DFT results

- tetragonal tungsten titanium oxide (WTiO4) (I41md, #109), (1 1 0) surface plane, 11.9 Å thin film: HSE06 (remark: doubtful: it includes the strain energy of another functional's geometry) surface energy 0.62 J/m2
- tetragonal CuIn intermetallic (I4/m, #87), (1 0 0) surface plane, 4.7 Å thin film: r2SCAN surface energy 0.87 J/m2
- monoclinic tin selenide (SnSe3) (P21/m, #11), (0 1 0) surface plane, 8.2 Å thin film: PBEsol surface energy 0.29 J/m2
- tetragonal BaY2Ag3 intermetallic (P4/mmm, #123), (1 1 0) surface plane, 10.5 Å thin film: PBEsol surface energy 0.84 J/m2
- monoclinic Sc5NO5 (C2/m, #12), (1 0 0) surface plane, 14.0 Å thin film: LDA (remark: doubtful: it includes the strain energy of another functional's geometry) surface energy 2.93 J/m2
- tetragonal copper phosphide (Cu8P) (I4/mmm, #139), (1 0 0) surface plane, 7.6 Å thin film: r²SCAN+D3(BJ) surface energy 2.06 J/m2
- orthorhombic niobium telluride (Nb5Te) (Cmmm, #65), (0 1 0) surface plane, 20.6 Å thin film: PBEsol surface energy 2.94 J/m2
- tetragonal Cd2SnSiP4 (I-4, #82), (1 0 0) surface plane, 11.5 Å thin film: HSE06 surface energy 0.85 J/m2
- monoclinic Mg2Ga2Al3 intermetallic (C2/m, #12), (1 0 0) surface plane, 14.2 Å thin film: r²SCAN+D3(BJ) (remark: doubtful: it includes the strain energy of another functional's geometry) surface energy 0.96 J/m2
- tetragonal nickel selenide (NiSe) (P42/mnm, #136), (0 0 1) surface plane, 10.7 Å thin film: LDA (remark: doubtful: it includes the strain energy of another functional's geometry) surface energy 0.99 J/m2
- Ag4CuIn (P3m1), (11-20) surface, 8.8 Å film: AM05 (remark: doubtful: it includes the strain energy of another functional's geometry) surface energy 0.95 J/m2
- cubic Ca2Rh intermetallic (Fm-3m, #225), (1 1 1) surface plane, 3.9 Å thin film: optB86b-vdW (remark: doubtful: it includes the strain energy of another functional's geometry) surface energy 0.69 J/m2